Compound	Symmetry	Functional	ΔE_f [eV atom⁻¹]
Cs2OsF6	I4/mmm	DFT-r2SCAN	-2.53
K4P2Se6·4H2O	Cmce	DFT-r2SCAN	-1.02
IrZn2Ga	P6_3/mmc	DFT-r2SCAN	-0.33
Ti2PdAl	Cmmm	DFT-r2SCAN	-0.50
Na4Y3VO8	C2/m	r²SCAN+U	-2.87
Mg2ZnIn3	Cm	DFT-r2SCAN	-0.04
NaCeNiSe3	P2_1/m	r²SCAN+rVV10	-1.31
Fr2GeF6	P-3m1	DFT-r2SCAN	-2.97
Zn5Ga3	Cmmm	DFT-r2SCAN	0.08
RbLu2CuSe3S	Cmcm	DFT-r2SCAN	-1.72
V12CoGe3	Pmmm	DFT-r2SCAN	-0.32
Ca3Ag8Sn	R3m	DFT-r2SCAN	-0.24